First-principles data

At the DFT-LDA level, polar orthorhombic (Pca21) Hf0.5Zr0.5O2 with Ba on 6.25% of the cation sites and W on 6.25% of the cation sites (stress-free, one quasi-random Hf14Zr14Ba2W2O64 cell, uniform polarization reversal with oxygen crossing the cation planes, through Pbcm) (remark: the same calculation in r2SCAN+rVV10 missed its lab check; real films switch at far lower fields) shows an intrinsic coercive field for forward switching, from the steepest slope of the energy path of 14.7 MV/cm and a backward intrinsic coercive field (maximum-slope estimate from the switching path) of 14.0 MV/cm. According to DFT-LDA, polar orthorhombic (Pca21) Hf$_{0.5}$Zr$_{0.5}$O$_2$ with Ba on 3.12% of the cation sites and compensating vacancies on 1.56% of the O sites ((111) film at +2% biaxial strain, one quasi-random Zr16Hf15BaO63 cell, uniform polarization reversal with oxygen crossing the cation planes, through Pbcm) (remark: the same calculation in r2SCAN+rVV10 missed its lab check; real films switch at far lower fields) has an intrinsic coercive field for forward switching, from the steepest slope of the energy path of 17.6 MV/cm and a backward intrinsic coercive field (maximum-slope estimate from the switching path) of 16.5 MV/cm. At the r2SCAN meta-GGA level, polar orthorhombic HfO$_2$ (space group Pca2_1) with 3.12% of the cations replaced by Al and 1.56% of the anions replaced by H (stress-free, one quasi-random Hf31AlO63H cell, uniform polarization reversal with oxygen crossing the cation planes, through Pbcm) (remark: the same calculation in r2SCAN+rVV10 missed its lab check; real films switch at far lower fields) shows an intrinsic coercive field for forward switching, from the steepest slope of the energy path of 19.7 MV/cm and a backward intrinsic coercive field (maximum-slope estimate from the switching path) of 15.6 MV/cm. According to r2SCAN meta-GGA, wurtzite ZnO with S on 4.17% of the anion sites (stress-free, Zn48O46S2 cell, uniform polarization reversal through the layered hexagonal structure) (remark: the same calculation in r2SCAN+rVV10 missed its lab check; real films switch at far lower fields) has an intrinsic coercive field for forward switching, from the steepest slope of the energy path of 21.5 MV/cm and a backward intrinsic coercive field (maximum-slope estimate from the switching path) of 21.6 MV/cm. At the DFT-LDA level, polar orthorhombic (Pca21) HfO$_2$ with Gd on 12.5% of the cation sites and compensating vacancies on 3.12% of the O sites ((001) film at -2% biaxial strain, one quasi-random Hf28Gd4O62 cell, uniform polarization reversal with oxygen crossing the cation planes, through Pbcm) (remark: the same calculation in r2SCAN+rVV10 missed its lab check; real films switch at far lower fields) shows an intrinsic coercive field for forward switching, from the steepest slope of the energy path of 24.0 MV/cm and a backward intrinsic coercive field (maximum-slope estimate from the switching path) of 16.7 MV/cm. At the r2SCAN+rVV10 level, Y-doped wurtzite AlN with Y on 8.33% of cation sites ((0001) film at +2% biaxial strain, one quasi-random Al44Y4N48 cell, uniform polarization reversal through the layered hexagonal structure) (remark: this method missed its lab check; real films switch at far lower fields) shows an intrinsic coercive field for forward switching, from the steepest slope of the energy path of 27.2 MV/cm and a backward intrinsic coercive field (maximum-slope estimate from the switching path) of 27.1 MV/cm. According to DFT-LDA, Mg/Ta co-substituted Pca2₁ HfO$_2$ (Mg on 6.25% of cation sites, Ta on 12.5% of cation sites) (stress-free, one quasi-random Hf26Ta4Mg2O64 cell, uniform polarization reversal through the tetragonal structure) (remark: the same calculation in r2SCAN+rVV10 missed its lab check; the tetragonal structure is distorted; real films switch at far lower fields) has an intrinsic coercive field for forward switching, from the steepest slope of the energy path of 14.7 MV/cm and a backward intrinsic coercive field (maximum-slope estimate from the switching path) of 16.2 MV/cm. According to r2SCAN meta-GGA, Zr-doped wurtzite Zn$_{0.67}$Mg$_{0.33}$O with Zr on 2.08% of cation sites and charge-compensating vacancies on 2.08% of cation sites (stress-free, one quasi-random Zn30Mg16ZrO48 cell, uniform polarization reversal through the layered hexagonal structure) (remark: the same calculation in r2SCAN+rVV10 missed its lab check; real films switch at far lower fields) has an intrinsic coercive field for forward switching, from the steepest slope of the energy path of 6.5 MV/cm and a backward intrinsic coercive field (maximum-slope estimate from the switching path) of 8.7 MV/cm. According to DFT-LDA, Mg/Zr co-substituted wurtzite AlN with cation-site fractions of 8.33% Mg and 8.33% Zr ((0001) film at +1% biaxial strain, one quasi-random Al40Mg4Zr4N48 cell, uniform polarization reversal through the layered hexagonal structure) (remark: the same calculation in r2SCAN+rVV10 missed its lab check; real films switch at far lower fields) has an intrinsic coercive field for forward switching, from the steepest slope of the energy path of 22.6 MV/cm and a backward intrinsic coercive field (maximum-slope estimate from the switching path) of 22.2 MV/cm. According to DFT-LDA, polar orthorhombic (Pca21) HfO2 with Y on 6.25% of the cation sites and compensating vacancies on 1.56% of the O sites ((111) film at +1% biaxial strain, one quasi-random Hf30Y2O63 cell, uniform polarization reversal through the tetragonal structure) (remark: the same calculation in r2SCAN+rVV10 missed its lab check; the tetragonal structure is distorted; real films switch at far lower fields) has an intrinsic coercive field for forward switching, from the steepest slope of the energy path of 13.9 MV/cm and a backward intrinsic coercive field (maximum-slope estimate from the switching path) of 11.6 MV/cm. At the DFT (PBEsol) level, polar orthorhombic (Pca21) ZrO2 with Ba on 6.25% of the cation sites and compensating vacancies on 3.12% of the O sites ((001) film at 0% biaxial strain, one quasi-random Zr30Ba2O62 cell, uniform polarization reversal with oxygen crossing the cation planes, through Pbcm) (remark: the same calculation in r2SCAN+rVV10 missed its lab check; real films switch at far lower fields) shows an intrinsic coercive field for forward switching, from the steepest slope of the energy path of 15.3 MV/cm and a backward intrinsic coercive field (maximum-slope estimate from the switching path) of 15.1 MV/cm. At the DFT (PBEsol) level, Y/Mo co-substituted Pca2₁ HfO$_2$ (Y on 12.5% of cation sites, Mo on 6.25% of cation sites) (stress-free, one quasi-random Hf26Y4Mo2O64 cell, uniform polarization reversal through the tetragonal structure) (remark: the same calculation in r2SCAN+rVV10 missed its lab check; probably an upper bound; real films switch at far lower fields) shows an intrinsic coercive field for forward switching, from the steepest slope of the energy path of 12.5 MV/cm and a backward intrinsic coercive field (maximum-slope estimate from the switching path) of 9.5 MV/cm. At the DFT (PBEsol) level, Sr/Zr co-substituted wurtzite AlN with cation-site fractions of 12.5% Sr and 12.5% Zr (stress-free, one quasi-random Al36Sr6Zr6N48 cell, uniform polarization reversal through the layered hexagonal structure) (remark: the same calculation in r2SCAN+rVV10 missed its lab check; real films switch at far lower fields) shows an intrinsic coercive field for forward switching, from the steepest slope of the energy path of 25.4 MV/cm and a backward intrinsic coercive field (maximum-slope estimate from the switching path) of 29.3 MV/cm. At the DFT (PBEsol) level, Zn/Zr co-substituted wurtzite AlN with cation-site fractions of 16.7% Zn and 16.7% Zr ((0001) film at -2% biaxial strain, one quasi-random Al32Zn8Zr8N48 cell, uniform polarization reversal through the layered hexagonal structure) (remark: the same calculation in r2SCAN+rVV10 missed its lab check; real films switch at far lower fields) shows an intrinsic coercive field for forward switching, from the steepest slope of the energy path of 33.7 MV/cm and a backward intrinsic coercive field (maximum-slope estimate from the switching path) of 33.6 MV/cm. According to r2SCAN meta-GGA, polar orthorhombic (Pca21) ZrO$_2$ with In on 6.25% of the cation sites and compensating vacancies on 1.56% of the O sites ((001) film at -2% biaxial strain, one quasi-random Zr30In2O63 cell, uniform polarization reversal with oxygen crossing the cation planes, through Pbcm) (remark: the same calculation in r2SCAN+rVV10 missed its lab check; real films switch at far lower fields) has an intrinsic coercive field for forward switching, from the steepest slope of the energy path of 17.8 MV/cm and a backward intrinsic coercive field (maximum-slope estimate from the switching path) of 16.7 MV/cm. At the DFT (PBEsol) level, In-doped wurtzite GaN with In on 16.7% of cation sites ((0001) film at 0% biaxial strain, one quasi-random Ga40In8N48 cell, uniform polarization reversal through the layered hexagonal structure) (remark: the same calculation in r2SCAN+rVV10 missed its lab check; real films switch at far lower fields) shows an intrinsic coercive field for forward switching, from the steepest slope of the energy path of 42.2 MV/cm and a backward intrinsic coercive field (maximum-slope estimate from the switching path) of 42.3 MV/cm. At the DFT-LDA level, polar orthorhombic (Pca21) ZrO$_2$ with Ga on 6.25% of the cation sites and compensating vacancies on 1.56% of the O sites ((001) film at -3% biaxial strain, one quasi-random Zr30Ga2O63 cell, uniform polarization reversal with oxygen crossing the cation planes, through Pbcm) (remark: the same calculation in r2SCAN+rVV10 missed its lab check; real films switch at far lower fields) shows an intrinsic coercive field for forward switching, from the steepest slope of the energy path of 12.9 MV/cm and a backward intrinsic coercive field (maximum-slope estimate from the switching path) of 11.1 MV/cm. At the r2SCAN+rVV10 level, polar orthorhombic Hf$_{0.5}$Zr$_{0.5}$O$_2$ (space group Pca2_1) with 12.5% of the cations replaced by Y and 6.25% of the anions replaced by F (stress-free, one quasi-random Hf14Zr14Y4O60F4 cell, uniform polarization reversal with the polar and spacer layers swapping roles) (remark: this method missed its lab check; real films switch at far lower fields) shows an intrinsic coercive field for forward switching, from the steepest slope of the energy path of 11.8 MV/cm and a backward intrinsic coercive field (maximum-slope estimate from the switching path) of 4.7 MV/cm. According to DFT (PBEsol), the polar Pca2₁ phase of ZrO$_2$ with 6.25 cat.% Ce ((111) film at +1% biaxial strain, one quasi-random Zr30Ce2O64 cell, uniform polarization reversal through the tetragonal structure) (remark: the same calculation in r2SCAN+rVV10 missed its lab check; real films switch at far lower fields) has an intrinsic coercive field for forward switching, from the steepest slope of the energy path of 7.9 MV/cm and a backward intrinsic coercive field (maximum-slope estimate from the switching path) of 7.7 MV/cm. According to r2SCAN+rVV10, polar orthorhombic (Pca21) Hf0.5Zr0.5O2 with Ga on 12.5% of the cation sites and compensating vacancies on 3.12% of the O sites ((111) film at 0% biaxial strain, one quasi-random Hf14Zr14Ga4O62 cell, uniform polarization reversal with oxygen crossing the cation planes, through Pbcm) (remark: this method missed its lab check; includes an atom's hop to another site; real films switch at far lower fields) has an intrinsic coercive field for forward switching, from the steepest slope of the energy path of 15.8 MV/cm and a backward intrinsic coercive field (maximum-slope estimate from the switching path) of 12.2 MV/cm. According to r2SCAN+rVV10, polar orthorhombic (Pca21) HfO2 with Mg on 3.12% of the cation sites and Nb on 6.25% of the cation sites (stress-free, one quasi-random Hf29Nb2MgO64 cell, uniform polarization reversal with oxygen crossing the cation planes, through Pbcm) (remark: this method missed its lab check; real films switch at far lower fields) has an intrinsic coercive field for forward switching, from the steepest slope of the energy path of 16.8 MV/cm and a backward intrinsic coercive field (maximum-slope estimate from the switching path) of 16.9 MV/cm. At the DFT-LDA level, wz-AlN with O impurities on 6.25% of anion lattice sites, compensated by vacancies on 2.08% of cation lattice sites ((0001) film at -1% biaxial strain, Al47N45O3 cell, uniform polarization reversal through the layered hexagonal structure) (remark: the same calculation in r2SCAN+rVV10 missed its lab check; real films switch at far lower fields) shows an intrinsic coercive field for forward switching, from the steepest slope of the energy path of 41.6 MV/cm and a backward intrinsic coercive field (maximum-slope estimate from the switching path) of 41.6 MV/cm. According to DFT-LDA, polar orthorhombic (Pca21) HfO2 with Sn on 6.25% of the cation sites ((001) film at +2% biaxial strain, one quasi-random Hf30Sn2O64 cell, uniform polarization reversal with the polar and spacer layers swapping roles) (remark: the same calculation in r2SCAN+rVV10 missed its lab check; real films switch at far lower fields) has an intrinsic coercive field for forward switching, from the steepest slope of the energy path of 39.3 MV/cm and a backward intrinsic coercive field (maximum-slope estimate from the switching path) of 32.3 MV/cm. At the r2SCAN+rVV10 level, polar orthorhombic (Pca21) Hf$_{0.5}$Zr$_{0.5}$O$_2$ with Be on 3.12% of the cation sites and compensating vacancies on 1.56% of the O sites ((001) film at 0% biaxial strain, one quasi-random Zr16Hf15BeO63 cell, uniform polarization reversal with oxygen crossing the cation planes, through Pbcm) (remark: this method missed its lab check; real films switch at far lower fields) shows an intrinsic coercive field for forward switching, from the steepest slope of the energy path of 14.8 MV/cm and a backward intrinsic coercive field (maximum-slope estimate from the switching path) of 14.7 MV/cm. According to r2SCAN+rVV10, polar orthorhombic Hf$_{0.5}$Zr$_{0.5}$O$_2$ doped with 6.25% La (cation-site basis) with both compensating (1.56%) and uncompensated (1.56%) vacancies on the O sites (stress-free, one quasi-random Hf15Zr15La2O62 cell, uniform polarization reversal with the polar and spacer layers swapping roles) (remark: this method missed its lab check; real films switch at far lower fields) has an intrinsic coercive field for forward switching, from the steepest slope of the energy path of 9.5 MV/cm and a backward intrinsic coercive field (maximum-slope estimate from the switching path) of 7.1 MV/cm. At the r2SCAN+rVV10 level, wurtzite-type ZnO substituted with lithium on 4.17% of the cation sites and compensating oxygen vacancies on 2.08% of the oxygen sites (stress-free, one quasi-random Zn46Li2O47 cell, uniform polarization reversal through the layered hexagonal structure) (remark: this method missed its lab check; real films switch at far lower fields) shows an intrinsic coercive field for forward switching, from the steepest slope of the energy path of 16.4 MV/cm and a backward intrinsic coercive field (maximum-slope estimate from the switching path) of 15.9 MV/cm. At the r2SCAN+rVV10 level, polar orthorhombic (Pca21) Hf0.5Zr0.5O2 with Sr on 3.12% of the cation sites and compensating vacancies on 1.56% of the O sites ((111) film at +1% biaxial strain, one quasi-random Zr16Hf15SrO63 cell, uniform polarization reversal through the tetragonal structure) (remark: this method missed its lab check; real films switch at far lower fields) shows an intrinsic coercive field for forward switching, from the steepest slope of the energy path of 10.2 MV/cm and a backward intrinsic coercive field (maximum-slope estimate from the switching path) of 7.2 MV/cm. At the DFT (PBEsol) level, wurtzite GaN with Be on 16.7% of the cation sites and Si on 16.7% of the cation sites (stress-free, one quasi-random Ga32Be8Si8N48 cell, uniform polarization reversal through the layered hexagonal structure) (remark: the same calculation in r2SCAN+rVV10 missed its lab check; real films switch at far lower fields) shows an intrinsic coercive field for forward switching, from the steepest slope of the energy path of 38.5 MV/cm and a backward intrinsic coercive field (maximum-slope estimate from the switching path) of 39.5 MV/cm. According to DFT-LDA, Mg/Nb co-substituted Pca2₁ ZrO$_2$ (Mg on 3.12% of cation sites, Nb on 6.25% of cation sites) (stress-free, one quasi-random Zr29Nb2MgO64 cell, uniform polarization reversal through the tetragonal structure) (remark: the same calculation in r2SCAN+rVV10 missed its lab check; real films switch at far lower fields) has an intrinsic coercive field for forward switching, from the steepest slope of the energy path of 10.0 MV/cm and a backward intrinsic coercive field (maximum-slope estimate from the switching path) of 10.4 MV/cm. At the DFT (PBEsol) level, polar orthorhombic (Pca21) ZrO2 with Ba on 3.12% of the cation sites and Nb on 6.25% of the cation sites (stress-free, one quasi-random Zr29Nb2BaO64 cell, uniform polarization reversal with oxygen crossing the cation planes, through Pbcm) (remark: the same calculation in r2SCAN+rVV10 missed its lab check; real films switch at far lower fields) shows an intrinsic coercive field for forward switching, from the steepest slope of the energy path of 14.1 MV/cm and a backward intrinsic coercive field (maximum-slope estimate from the switching path) of 14.8 MV/cm. At the DFT (PBEsol) level, Y/W co-substituted Pca2₁ Hf$_{0.5}$Zr$_{0.5}$O$_2$ (Y on 6.25% of cation sites, W on 3.12% of cation sites) (stress-free, one quasi-random Zr15Hf14Y2WO64 cell, uniform polarization reversal with the polar and spacer layers swapping roles) (remark: the same calculation in r2SCAN+rVV10 missed its lab check; real films switch at far lower fields) shows an intrinsic coercive field for forward switching, from the steepest slope of the energy path of 11.2 MV/cm and a backward intrinsic coercive field (maximum-slope estimate from the switching path) of 11.1 MV/cm. At the r2SCAN+rVV10 level, polar orthorhombic (Pca21) HfO$_2$ with Ca on 6.25% of the cation sites and compensating vacancies on 3.12% of the O sites ((001) film at -2% biaxial strain, one quasi-random Hf30Ca2O62 cell, uniform polarization reversal with oxygen crossing the cation planes, through Pbcm) (remark: this method missed its lab check; real films switch at far lower fields) shows an intrinsic coercive field for forward switching, from the steepest slope of the energy path of 21.3 MV/cm and a backward intrinsic coercive field (maximum-slope estimate from the switching path) of 21.4 MV/cm.